DFT results

| formula | case | functional | remark | shortest N-Ir bond length between adsorbate and surface [angstrom] |
|---|---|---|---|---|
| NH₂ adsorbed at the bare (110) facet of IrO₂ | coverage 0.83 × 10¹⁴ cm⁻², molecular state | RPBE | the thin slab distorts | 1.92 |